GaPSSe₃ [#1] by PET-OMat-S+D3(BJ) (machine-learned potential) -> volume 24 Å^3/atom
Zn₆CdPd₂ [#189] by MACE-MPA-0 (machine-learned potential) -> C44 12.03 GPa, Poisson's ratio (Hill) 0.406, polycrystalline longitudinal elastic wave velocity vl 3.640 km s⁻¹, shear sound speed (polycrystalline) 1.451 km s⁻¹, elastic Debye temperature θD 195.0 K
Rb2Ga2SiGe [P-6m2], +3% biaxial strain in the (0001) plane by SCAN -> ΔE vs. the undeformed cell 17.73 meV atom⁻¹, mean in-plane stress σ∥ (positive = tensile) 2.923 GPa
Au₂InAsS₄ [#1] by HLE17 (remark: doubtful) -> reciprocal of the direction-averaged inverse hole effective mass 1.229 mₑ
AuPd [I41/amd] by DFT-r2SCAN -> density ρ 15.56 g/cm3, average nearest-neighbour interatomic distance 2.836 Å, unit-cell parameter a 4.010 Å, c-axis lattice parameter 8.050 Å, mean distance between the gold site and the 12 closest atoms 2.839 Å
Al₄CdAs₄S [#160], (0001)-plane biaxial strain: +0.75% by PET-MAD-S 1.6 (machine-learned potential) -> volume 24 Å^3/atom
SnOsBe [#107] by MACE-MPA-0 (machine-learned potential) -> ΔHf 0.0 eV per atom
NaLiBe2P2 [P-3m1], on the lattice of NaLiBe2As2 by DFT-PBEsol -> theoretical bandgap 1.6 eV